Calculated properties

Task: estimate the transition-state theory on rev-vdW-DF2//r2SCAN+rVV10 result for the reaction AlH3(NMe3) → AlH3* + NMe3 (AlH3(NMe3) = trihydrido(trimethylamine)aluminium) on amorphous SiO2 with 4.1 OH per nm² (1.45 nm² cell, gas at 10 Pa) (remark: this method missed its lab check on sticking probabilities; one patch of a glass that a learned potential made; the saddle may be that of another motion; the slab has a lower form).
Answer: log10[k(250 °C)/s⁻¹] for the adsorbed precursor state reacting 4.9

Q: What does transition-state theory on HSE06-D3(BJ)//r2SCAN+rVV10 give for the reaction Mo(MeCp)(CO)(NO)* + H2 → MoH(CO)(NO)* + MeCpH on amorphous MoO3 with 4.1 OH per nm² (a model of molybdenum's native oxide), carrying the product of Mo(MeCp)(CO)2(NO) → Mo(MeCp)(CO)(NO)* + CO (in-plane cell area 1.46 nm², pressure of the gas 10 Pa) (remark: not checked against measurements; a higher saddle may lie on the way; a lower path may exist; a spin crossing wasn't calculated; its electronic state is in doubt; one patch of a glass that a learned potential made; the precursor's own reaction is doubtful)?
A: The Arrhenius activation energy referenced to the adsorbed state at 250 °C is 1.53 eV, the log10[k(250 °C)/s⁻¹] for the adsorbed precursor state reacting is -3.2, the lg(k_rev/s⁻¹), T = 250 °C is 1.9 and the log10 of the reaction probability at 250 °C is -16.1.

Task: estimate the transition-state theory on rev-vdW-DF2//r2SCAN+rVV10 result for the reaction [C4H7O2]* + Hf(NMe2)4 → NMe2* + [C4H7O2]Hf(NMe2)3* (Hf(NMe2)4 = tetrakis(dimethylamido)hafnium) at a full inhibitor layer of butanoic acid (bound by nPrCOOH + OH* → C4H7O2* + H2O; 5.0 per nm²), less one molecule per cell, on amorphous HfO2 surface bearing 6.7 OH groups per nm² (in-plane cell area 1.19 nm², pressure of the gas 10 Pa) (remark: not checked against measurements; a higher saddle may lie on the way; from a constrained structure, not a true saddle; one patch of a glass that a learned potential made; the product can fall back, so it assumes a further step that takes 1 s; with estimated vibrations).
Answer: log10(net TOF / s⁻¹) at 150 °C, without competing reactions -47.8, log10(net TOF / s⁻¹) at 250 °C, without competing reactions -42.6 and log10(net TOF / s⁻¹) at 350 °C, without competing reactions -39.1

Task: estimate the r2SCAN+rVV10 result for the reaction Ge-H* + MoCl5 → Ge-Cl* + MoHCl4 on 2×1 reconstruction of the Si0.5Ge0.5 (100) surface terminated with one hydrogen per dimerized atom (A = 1.22 nm² per cell) (remark: not checked against measurements; one random arrangement of the alloy).
Answer: ΔE, separated reactants → adsorbed products -0.67 eV, ΔEr for non-interacting reactants going to non-interacting products -0.02 eV and by-product desorption energy 0.64 eV

Q: What does transition-state theory on rev-vdW-DF2//r2SCAN+rVV10 give for the reaction Ru(EtCp)(NC4H4) → C11H12NRu* + H* (by C-H scission, on the surface's metal atoms; Ru(EtCp)(NC4H4) = (ethylcyclopentadienyl)(pyrrolyl)ruthenium) at a full inhibitor layer of aniline (bound by aniline → C6H6N* + ½ H2; 4.5 per nm²) on bare TiN(100) slab (in-plane cell area 1.78 nm², pressure of the gas 10 Pa) (remark: not checked against measurements; from a constrained structure, not a true saddle; its electronic state is in doubt; the inhibitors move aside, over an unknown barrier; with estimated vibrations)?
A: The Arrhenius activation energy referenced to the adsorbed state at 250 °C is 4.72 eV and the log10[k(250 °C)/s⁻¹] for the adsorbed precursor state reacting is -32.3.

Task: estimate the optB88-vdW//r2SCAN+rVV10 result for HfCl4 adsorbed on a full inhibitor layer of 1,3-diisopropylimidazol-2-ylidene (bound by IiPr → C9H15N2* + ½ H2; 1.9 per nm²) on bare Ru(0001) (1.57 nm² cell) (remark: not checked against measurements).
Answer: adsorption energy for molecular (undissociated) adsorption, negative if favorable -0.61 eV

Task: estimate the transition-state theory on rev-vdW-DF2//r2SCAN+rVV10 result for ZrCl4 adsorbed on a full inhibitor layer of butanethiol (bound by BuSH → C4H9S* + ½ H2; 6.1 per nm²), less one molecule per cell, on bare tungsten(110) (in-plane cell area 1.48 nm², pressure of the gas 10 Pa) (remark: not checked against measurements; it binds more strongly between the inhibitors; rates may be too high at low temperature; the reference layer relaxed to a lower form; with estimated vibrations).
Answer: base-10 logarithm of the equilibrium fractional coverage of the intact adsorbate at 250 °C, without reactions -9.5

Task: estimate the transition-state theory on r2SCAN+rVV10 result for MoOCl4 adsorbed on bare NiAl(110) slab (in-plane cell area 0.92 nm², pressure of the gas 10 Pa) (remark: not checked against measurements).
Answer: base-10 logarithm of the equilibrium fractional coverage of the intact adsorbate at 250 °C, without reactions 0.0

Q: What does transition-state theory on rev-vdW-DF2//r2SCAN+rVV10 give for the reaction Ge-H* + SiHCl3 → Ge-SiHCl2* + HCl on H-capped germanium (100)-(2×1) surface, one H on each atom of the dimers (in-plane cell area 1.28 nm², pressure of the gas 10 Pa) (remark: this method missed its lab check on sticking probabilities; with estimated vibrations)?
A: The log10(net TOF / s⁻¹) at 150 °C, without competing reactions is -15.1, the log10(net TOF / s⁻¹) at 250 °C, without competing reactions is -12.2, the log10(net TOF / s⁻¹) at 350 °C, without competing reactions is -10.1 and the log10(net TOF / s⁻¹) at 450 °C, without competing reactions is -8.6.

Q: What does transition-state theory on ωB97M-V//r2SCAN+rVV10 give for the reaction Ru(C5H5)(CO)2* + H2 → RuH(CO)2* + CpH on amorphous WO3 with 4.1 OH per nm² (a model of tungsten's native oxide), carrying the product of O-H* + RuCpEt(CO)2 → O-Ru(C5H5)(CO)2* + C2H6 (1.46 nm² cell, gas at 10 Pa) (remark: not checked against measurements; a lower path may exist; one patch of a glass that a learned potential made; the precursor's own reaction is doubtful)?
A: The log10[k(250 °C)/s⁻¹] for the adsorbed precursor state reacting is -2.9.

Task: estimate the rev-vdW-DF2//r2SCAN+rVV10 result for the reaction [C4H9O3P]H* + MoCl5 → [C4H9O3P]MoCl4* + HCl at a full inhibitor layer of butylphosphonic acid (bound by BuPO3H2 → PC4H10O3* + ½ H2; 4.8 per nm²) on bare Pt(111) (1.67 nm² cell) (remark: not checked against measurements; a chelated product may be lower).
Answer: ΔEr for non-interacting reactants going to non-interacting products 0.64 eV

Task: estimate the transition-state theory on optB88-vdW//r2SCAN+rVV10 result for the reaction MoF6 → MoF5* + F* at a full inhibitor layer of butylphosphonic acid (bound by BuPO3H2 + OH* → PC4H10O3* + H2O; 5.4 per nm²) on amorphous Al2O3 surface bearing 7.2 OH groups per nm² (in-plane cell area 1.11 nm², pressure of the gas 10 Pa) (remark: not checked against measurements; from a constrained structure, not a true saddle; one patch of a glass that a learned potential made; the final products' energy is unknown; the reference layer relaxed to a lower form; the slab has a lower form; with estimated vibrations).
Answer: log10(net TOF / s⁻¹) at 250 °C, without competing reactions -54.5, log10(net TOF / s⁻¹) at 400 °C, without competing reactions -42.6 and log10(net TOF / s⁻¹) at 550 °C, without competing reactions -35.1

Q: What does optB88-vdW//r2SCAN+rVV10 give for the reaction MoO2(acac)* + H2 → MoHO2* + Hacac on hydroxylated monoclinic ZrO2(-111), with 4.5 bridging OH per nm², carrying the product of O-H* + MoO2(acac)2 → O-MoO2(acac)* + Hacac (A = 1.33 nm² per cell) (remark: not checked against measurements)?
A: The transition-state energy relative to the adsorbed state is 1.50 eV, the apparent activation energy relative to the separated reactants is 1.32 eV, the ΔE, separated reactants → adsorbed products is 0.74 eV, the ΔEr for non-interacting reactants going to non-interacting products is 1.60 eV and the by-product desorption energy is 0.86 eV.

Q: What does r2SCAN+rVV10 give for bis(ethylcyclopentadienyl)ruthenium adsorbed on a full inhibitor layer of butylsilane (bound by SiH3(nBu) → SiC4H11* + ½ H2; 6.1 per nm²) on bare copper(111) (A = 1.48 nm² per cell) (remark: not checked against measurements)?
A: The adsorption energy for molecular (undissociated) adsorption, negative if favorable is -0.45 eV.

Q: What does r2SCAN+rVV10 give for tetrakis(ethylmethylamido)hafnium adsorbed on amorphous InGaZnO4 surface bearing 6.9 OH groups per nm² (A = 2.33 nm² per cell) (remark: includes a rearrangement of the surface; one patch of a glass that a learned potential made; the adsorbed molecule has a nearly broken bond; the slab has a lower form)?
A: The d_min(Hf_molecule–O_surface) is 2.04 Å, the d_min(N_molecule–Ga_surface) is 1.94 Å, the d_min(N_molecule–H_surface) is 1.72 Å, the largest relative Hf–N bond length change (elongation) in the adsorbed molecule is 21 % and the net charge of the adsorbed molecule by Bader charge analysis is 0.17 e.

Task: estimate the transition-state theory on rev-vdW-DF2//r2SCAN+rVV10 result for the reaction N-H* + RuCp2 → N-Ru(C5H5)* + CpH (RuCp2 = bis(cyclopentadienyl)ruthenium) on β-phase Si3N4 (0001) facet with areal densities [Cl] = 6.0 nm⁻² and [NH] = 6.0 nm⁻² (in-plane cell area 1.50 nm², pressure of the gas 10 Pa) (remark: this method missed its lab check on sticking probabilities; a higher saddle may lie on the way).
Answer: Arrhenius activation energy referenced to the adsorbed state at 250 °C 4.56 eV, log10[k(250 °C)/s⁻¹] for the adsorbed precursor state reacting -31.3 and log10 of the reaction probability at 250 °C -44.8

Q: What does transition-state theory on optB88-vdW//r2SCAN+rVV10 give for the reaction HfCl4 → HfCl3* + Cl* at a full inhibitor layer of butylphosphonic acid (bound by BuPO3H2 → PC4H10O3* + H*; 2.8 per nm²) on native cobalt oxide, modelled as wurtzite CoO(0001) with 5.7 bridging OH/nm² (in-plane cell area 1.40 nm², pressure of the gas 10 Pa) (remark: not checked against measurements; a higher saddle may lie on the way; from a constrained structure, not a true saddle; this method nearly closes the oxide's gap; with estimated vibrations)?
A: The log10[k(250 °C)/s⁻¹] for the adsorbed precursor state reacting is 7.6.

Q: What does transition-state theory on optB88-vdW//r2SCAN+rVV10 give for the reaction O-H* + MoF6 → O-MoF5* + HF on hydroxylated rutile SnO2(110), with 4.7 terminal OH and 4.7 bridging OH per nm² (1.29 nm² cell, gas at 10 Pa) (remark: not checked against measurements; other bonds change too; sensitive to the slab's thickness)?
A: The Arrhenius activation energy for desorption of the gaseous product at 250 °C is 0.57 eV and the common logarithm of k_des in s⁻¹ for the volatile product at 250 °C is 9.8.

Task: estimate the transition-state theory on r2SCAN+rVV10 result for the reaction HfCl4 → HfCl3* + Cl* at a full inhibitor layer of butanethiol (bound by BuSH + OH* → C4H9S* + H2O; 5.5 per nm²) on hydroxylated w-ZnO(0001) with 5.6 bridging OH nm⁻² (in-plane cell area 1.44 nm², pressure of the gas 10 Pa) (remark: not checked against measurements; a higher saddle may lie on the way; an unconfirmed saddle; other bonds change too; the polar slab has an unscreened field; with estimated vibrations).
Answer: log10 A (s⁻¹), reaction from the adsorbed state, 250 °C 11.3 and log10[k(250 °C)/s⁻¹] for the adsorbed precursor state reacting -10.1

Q: What does optB88-vdW//r2SCAN+rVV10 give for (tert-butylimido)tris(dimethylamido)tantalum adsorbed on a full inhibitor layer of butanethiol (bound by BuSH → C4H9S* + ½ H2; 5.9 per nm²), less one molecule per cell, on bare molybdenum(110) (A = 1.54 nm² per cell) (remark: not checked against measurements; its electronic state is in doubt)?
A: The adsorption energy for molecular (undissociated) adsorption, negative if favorable is -0.98 eV.

Task: estimate the transition-state theory on r2SCAN+rVV10 result for the reaction [C4H9S]* + Hf(NMe2)4 → NMe2* + [C4H9S]Hf(NMe2)3 (Hf(NMe2)4 = tetrakis(dimethylamido)hafnium) at a full inhibitor layer of butanethiol (bound by BuSH → C4H9S* + ½ H2; 7.0 per nm²), less one molecule per cell, on bare rhodium(111) (in-plane cell area 0.99 nm², pressure of the gas 10 Pa) (remark: not checked against measurements; a surface atom is drawn up, over an unknown barrier; an inhibitor lifts off the surface, over an unknown barrier; from a constrained structure, not a true saddle; r2SCAN+rVV10's magnetism here may be an artefact; the final products' energy is unknown; the reference layer relaxed to a lower form; with estimated vibrations).
Answer: log10(net TOF / s⁻¹) at 150 °C, without competing reactions -44.1, log10(net TOF / s⁻¹) at 250 °C, without competing reactions -37.0 and log10(net TOF / s⁻¹) at 350 °C, without competing reactions -32.1

Q: What does transition-state theory on HSE06-D3(BJ)//r2SCAN+rVV10 give for the reaction O-H* + Ru(PhEt)(Et-chd) → O-Ru(PhEt)(Et-chd·H)* (Ru(PhEt)(Et-chd) = (1-ethyl-1,4-cyclohexadiene)(ethylbenzene)ruthenium) on fully OH-covered 4H-SiC(0001) with one OH on each top Si site (in-plane cell area 0.98 nm², pressure of the gas 10 Pa) (remark: r2SCAN+rVV10 missed its lab check on sticking probabilities; a lower path may exist; crowded by its periodic images; on the hexagonally stacked one of this polytype's two terraces; the product can fall back, so it assumes a further step that takes 1 s)?
A: The log10(net TOF / s⁻¹) at 150 °C, without competing reactions is -22.0, the log10(net TOF / s⁻¹) at 250 °C, without competing reactions is -20.7, the log10(net TOF / s⁻¹) at 350 °C, without competing reactions is -19.8 and the log10(net TOF / s⁻¹) at 450 °C, without competing reactions is -19.2.

Q: What does r2SCAN+rVV10 give for H2 adsorbed on non-crystalline Ta2O5 (OH coverage 4.7 nm⁻²) carrying the Mo(cht)(CO)2* fragment of Mo(cht)(CO)3 → Mo(cht)(CO)2* + CO (A = 1.27 nm² per cell) (remark: not checked against measurements; one patch of a glass that a learned potential made; the slab has a lower form)?
A: The adsorption energy for molecular (undissociated) adsorption, negative if favorable is -0.14 eV.